First-principles data

| compound | symmetry | case | method | remark | result |
|---|---|---|---|---|---|
| SiGe (F-43m) with P replacing 1.56% of the Ge atoms (3.7×10²⁰ cm⁻³) | - | ordered alloy, periodic array of neutral dopants, at the undoped r2SCAN lattice, no spin-orbit coupling | LAK on r2SCAN geometries | not checked against measurements | EV(doped) − EV(undoped) with the host cores aligned -0.028 eV; Bloch spectral weight of the VB edge 99 %; projection of the VBM state onto P 0.4 %; shift of the conduction band minimum on doping, referenced to the host atomic cores -0.048 eV; unfolded weight at the conduction band edge Ec 96 %; phosphorus character of the conduction band edge 3.0 % |
| bare Ru(0001) | - | ordered monolayer of the alkyne C8H6 (R-C≡CH → RCC* + ½ H2, R = phenyl), 3.97 molecules per nm², 2 per cell | rev-vdW-DF2 | this kind of calculation missed its lab check | z_max(molecules) − z_max(uncoated surface), excluding H atoms 5.7 angstrom |
| (0001)/(111)-oriented Ru(hcp)/Ir(fcc) interface | - | listed from the bottom up, strained by up to 0.3%, each crystal's close-packed rows turned from the last one's by 22° | r2SCAN | an idealized interface | d_interlayer (bottom Ru/top Ir) 2.15 angstrom; shortest Ru–Ir distance across the interface between the lower Ru and upper Ir slabs 2.62 angstrom |
| gaseous TaI3 | - | name: tantalum triiodide | B2GP-PLYP-D3(BJ)//ωB97X-D3(BJ) | the singlet is spin-contaminated, so the true gap may differ much; a ground state's spin is unsure | S–T gap E_singlet − E_triplet (without ZPVE) 0.13 eV |
| amorphous HfO2 with 6.7 OH per nm² | - | reaction O-[C3H9Si]* + MoCl5 → O-MoCl4* + [C3H9Si]Cl at a full inhibitor layer of (dimethylamino)trimethylsilane (bound by SiMe3(NMe2) + H* → SiC3H9* + C2H7N; 2.5 per nm²), less one molecule per cell,, 1.19 nm² cell, gas at 10 Pa | transition-state theory on optB88-vdW//r2SCAN+rVV10 | not checked against measurements; one patch of a glass that a learned potential made; other bonds change too; with estimated vibrations | log10 of the rate constant from the adsorbed state in s⁻¹ at 400 °C -4.0 |
| gas-phase proton-transfer reaction ZrCl4 + HCOOH → Zr(HCOO)Cl3 + HCl | - | - | PW6B95-D3(BJ)//ωB97X-D3(BJ) | the same calculation in ωB97M-V missed its lab check on transition metals' reaction enthalpies | ΔH_rxn at 298 K 3.9 kJ mol⁻¹ |
| α-cristobalite SiO2(101) with 4.9 single silanols per nm² | - | etch step (*O)SnF3 + HF(g) + H2O(g) → *OH + H2O(g) + SnF4(g) (HF breaking the last Sn-O back bond, with H2O as the proton's relay; once the site has reacted with 2 HF; Sn in place of the reacting Si atom; the site also has a dative bond to *OH), 1.63 nm² cell | RPBE//r2SCAN+rVV10 | not checked against measurements; other bonds change too | energy of the separated products relative to the separated reactants -0.06 eV; reaction energy from separated reactants to adsorbed products -0.36 eV |
| Mo(110)-(2×1) with 0.5 ML of O in threefold hollow sites | - | intact adsorbed SiH4, coverage 0.89 per nm² | r2SCAN on r2SCAN+rVV10 geometries | at best metastable, as a reacted form is lower | work function with the adsorbate present 4.65 eV |
| amorphous Al2O3 with 7.2 OH per nm² | - | reaction [C2F3O2]* + MoO2Cl2 → Cl* + [C2F3O2]MoO2Cl* at a full inhibitor layer of CF3COOH (bound by CF3COOH + OH* → C2O2F3* + H2O; 3.6 per nm²), less one molecule per cell,, 1.11 nm² cell, gas at 10 Pa | transition-state theory on r2SCAN+rVV10 | not checked against measurements; one patch of a glass that a learned potential made; the slab has a lower form; with estimated vibrations | log₁₀ of the Arrhenius prefactor for the surface reaction starting from the adsorbed state, in s⁻¹, at 400 °C 13.2; log10 of the rate constant from the adsorbed state in s⁻¹ at 400 °C 0.4 |
| aqueous cleavage of the Si-O bond of Si(OSi(OH)3)2F-OSi(OH)3 (a cluster model of SiO2) by HF | - | 3 further explicit waters, etchant at 1 mol/L, associative path | LC-ωPBE-D3(BJ)/SMD//B3LYP-D4 | this method missed its lab check | largest free energy barrier at 25 °C measured from the reactants or any preceding minimum 55.3 kJ mol⁻¹; log10 k (Eyring, per bond, k in s⁻¹, 25 °C, 1 M etchant) 3.1 |
| *Al(N(CH3)2)3 + *ScI3 → *Al(N(CH3)2)3I + *ScI2 step over the Al–Sc-terminated Al3Sc (111) facet | - | - | optB88-vdW//rev-vdW-DF2 | the same calculation in rev-vdW-DF2 missed its lab check | ETS − EIS, with the reactants adsorbed separately as the initial state 1.19 eV |
| amorphous InGaZnO4 bearing 6.9 OH groups per square nanometer | - | C atom (in CH4AlO; bonded to 3 H and Al) of the adsorbed product of the step O-AlMe2* + H2O → O-AlMe(OH)* + CH4 (earlier: AlMe3 monomer binds at O-H and loses Me as CH4), coverage 0.86 per nm² | PBEsol ΔSCF on r2SCAN+rVV10 geometries | its lab check passed, but had no case like this; one small patch, and a learned potential made the glass; the surface is metastable, as it has a lower form; the product may have lower forms | BE(C 1s) relative to E_vac of the surface prior to adsorption (single-line experimental calibration) 287.90 eV |
| Si3Ge (P-4m2) with a substitutional As concentration of 7.5×10²⁰/cm³ (2.08% of Si lattice sites) | - | ordered alloy, periodic array of neutral dopants, site beside 2 Si and 2 Ge, at the undoped r2SCAN lattice, site symmetry mm2, no spin-orbit coupling | TASK on r2SCAN geometries | the same calculation in HSE06 missed its lab check; another form is close in energy, and other methods may prefer it | computed bandgap shift upon doping, measured between the host-like band edges -0.002 eV |
| gas-phase Si(O)H fragmenting into SiO and atomic hydrogen | - | - | r2SCAN-D4//ωB97X-D3(BJ) | not checked against measurements | bond strength (BDE, 0 K) 1.19 eV |
| adsorbate-free Cu(111) | - | Cl atom (bonded to Zn, and to Cu of the surface; one of 2 alike) of intact adsorbed ZnCl2, coverage 1.14 per nm² | RPBE ΔSCF on r2SCAN+rVV10 geometries | its lab check passed, but had no case like this; at best metastable, as a reacted form is lower | Cl 2p3/2 core-electron binding energy (CEBE) from EF on a scale anchored to one measured line 198.03 eV |
| saturated AlN(10-10) with one Al–NH2 bond per topmost Al and one N–H bond per topmost N | - | band of the rock of NH2 bonded to Al (mixed with the wag of NH2 bonded to Al; the higher in wavenumber of 2 such; one mode per cell) at the reacting site after the step N-H* + HfCl4 → N-HfCl3* + HCl, 0.9 nm² cell | HSE06-D3(BJ) | not checked against measurements; the product may have lower forms | surface-normal component of the infrared intensity per cell 1.3 km/mol |
| HfZrO4 (HZO) | Pc, #7 | Cu_i, an ordered alloy, in the lowest form on its migration path | PBEsol | a rival form or path lies close; not checked against measurements | relaxation volume for q = +2, EF at the VBM 9.9 Å³; V_rel (q = +2, EF = CBM) 14.3 Å³ |
| amorphous HfOF2 | - | top Hf atom (originally bonded to 6 F) carrying 2 Br (the surface has 2 F fewer), 1.39 nm² cell | r2SCAN+rVV10 | one site of one small amorphous model | Bader partial charge on the hafnium atom 2.66 e; Q_Bader(ligands, total) -1.16 e; outward atomic displacement of Hf -0.11 angstrom; length of the shortest bond between Hf and a surface atom 1.98 angstrom; Nb(Hf–surface), remaining 4 |
| Ga_Sn in free-standing monolayer 1T-SnSe2 | - | - | rev-vdW-DF2 | a carrier spreads over the cell; not checked against measurements | ΔHf for q = 0 with solid Ga and α-Sn as reservoirs 0.70 eV |
| clean Si(100)-p(2×2) buckled-dimer surface after addition of 1.7 HF per nm² | - | recoil ejection of F from the surface, kick along the outward normal to the F atom, which has 1 F-Si bond to the surface and is outermost, 1.18 nm² cell at 0 K | r2SCAN molecular dynamics | this method missed its lab check on differences between elements' cohesive energies | recoil energy threshold 6.71 eV; minimum recoil energy for ejection over the removal energy at frozen geometry 1.16 |
| the gas-phase dissociative ionization e⁻ + SiH3(NsBu2) → SiH2(NsBu2)⁺ + H + 2 e⁻ | - | - | PBE0-D3(BJ)//ωB97X-D3(BJ) | not checked against measurements | thermodynamic threshold (T = 0 K) 9.55 eV |
| gas-phase dissociative electron attachment e⁻ + HfCl3(NMe2) → HfCl2(NMe2) + Cl⁻ | - | - | r2SCAN-D4//ωB97X-D3(BJ) | not checked against measurements | thermodynamic threshold (T = 0 K) 1.72 eV |
| isolated neutral Ne–Lu atom pair | - | lowest electronic state found, positive if the Lu end is positive | scalar-relativistic r2SCAN | - | dipole moment μ at an interatomic distance of 1.2 Å -1.70 D; dipole moment μ at an interatomic distance of 1.3 Å -1.61 D; dipole moment μ at an interatomic distance of 1.4 Å -1.64 D; dipole moment μ at an interatomic distance of 1.5 Å -1.74 D; dipole moment μ at an interatomic distance of 1.6 Å -1.87 D; dipole moment μ at an interatomic distance of 1.8 Å -2.13 D |
| zinc-blende SiGe | F-43m | N on Si's site, an ordered alloy, net spin 1 μB at charge 0 and 0 μB at charge -1, in a metastable form at charge -1 | DD-r2SCAN | the same atoms are lower as another defect; such barriers missed their lab check, and real ones can be far lower | classical thermal barrier for electron capture from the 1D configuration-coordinate model, starting charge state 0 0.49 eV; Marcus electron-capture barrier, q = 0 0.44 eV |
| the aqueous cleavage of the Si-Si bond of Si(SiH3)(CH3)(OH)-SiH3 (a cluster model of silicon with carbon) by water | - | 3 further explicit waters, in pure water, an alternative to the lowest path found, direct path with no adduct | DLPNO-CCSD(T)/CBS//B3LYP-D4 plus ωB97M-V/SMD solvation | this method missed its lab check | largest free energy barrier at 25 °C measured from the reactants or any preceding minimum 121.0 kJ mol⁻¹ |
| hydrogenated amorphous silicon nitride (SiN:H) with 20% H (modelled as Si44N62H26) | - | reaction Si-H + NH3 → Si-NH2 + H2 of one molecule with one Si-H bond, mean over 3 typical bonds | r2SCAN on r2SCAN+rVV10 geometries | barely checked against measurements; the glass is a bond-switching model; probably about 0.2 eV too low, to judge by coupled cluster on molecules; at some sites it includes a lasting rearrangement of the glass | saddle-point energy (isolated molecule + pristine glass taken as zero) 2.13 eV |
| negative-ion formation pathway Lu(OH) + e⁻ → OH⁻ + Lu in the gas phase | - | - | PBE0-D3(BJ)//ωB97X-D3(BJ) | not checked against measurements; an atom's spin-orbit lowering may be too small | thermodynamic threshold (T = 0 K) 4.26 eV |
| wurtzite GaN | P63mc | As on Ga's site | DD-RSH-CAM | this charge state isn't settled | d_min(As–N), q = +2 1.82 angstrom; distance of the As atom from the lattice site, charge +2 0.01 angstrom; d_min(As–N), q = 0 1.91 angstrom; distance of the As atom from the lattice site, charge 0 0.02 angstrom |
| *SiCl2F → *SiCl2 + *F on TaSi2(10-12) (Si-terminated) | - | - | harmonic transition-state theory on optB88-vdW//rev-vdW-DF2 | the same calculation in rev-vdW-DF2 missed its lab check on barriers; the saddle has no imaginary mode on a rigid slab | log10 of the rate constant of the forward reaction in s⁻¹ at 200 °C 9.5; log10 of the rate constant of the forward reaction in s⁻¹ at 300 °C 10.0; log10 of the rate constant of the forward reaction in s⁻¹ at 400 °C 10.4 |
| free-standing single layer of 1T-SnS2 with one adsorbed chlorine atom | - | - | HSE06 | such sites, shapes and spins missed their lab check | net spin magnetic moment (q = +1) 0.0 Bohr magnetons; shortest Cl–S bond length, charge state +1 1.99 angstrom; h_Cl above the outer atomic plane (q = +1) 1.95 angstrom; atomic charge of Cl by Bader partitioning, total charge +1 -0.16 e; net spin magnetic moment (q = 0) 1 Bohr magnetons; shortest Cl–S bond length, charge state 0 2.42 angstrom |
| Cl⁻ formation from gaseous CrOCl by electron-induced ion-pair dissociation, leaving CrO⁺ | - | - | B2GP-PLYP-D3(BJ)//ωB97X-D3(BJ) | not checked against measurements; spin-contaminated | thermodynamic threshold (T = 0 K) 9.15 eV |
| O vacancy in a stack of amorphous SiO2 sandwiched between Ru(0001) electrodes, with an excess of 1.1 O per nm² | - | 6.4 Å from the electrode's outer plane at interface 2, in the amorphous SiO2, at a site bonded to 2 Si, 10.5×10¹³ per cm² | LAK | one site in one model; not checked against measurements | ΔEf at the gate-electrode Fermi level, O2 molecules as reference 5.64 eV; reaction energy for O scavenging from this site by the electrode, interstitial incorporation in its interior (negative = exothermic) 6.51 eV; energy cost of taking O from this site to the nearer interface (negative = energy gain) 2.77 eV |